{"formula": "monoclinic EuGeK2Se5", "sg": "P2_1/c", "xc": "vdW-DF-cx", "spin magnetic moment μ_S on the europium atom [μB]": 6.71}
{"formula": "tetragonal EuGe3Ir", "sg": "I4mm", "xc": "optB86b-vdW", "spin magnetic moment μ_S on the europium atom [μB]": 6.69}
{"formula": "cubic EuF2", "sg": "Fm-3m", "xc": "DFT (PBEsol)", "spin magnetic moment μ_S on the europium atom [μB]": 6.71}
{"formula": "tetragonal Eu2Ge2OS6Zn", "sg": "P-42_1m", "xc": "vdW-DF-cx", "spin magnetic moment μ_S on the europium atom [μB]": 6.68}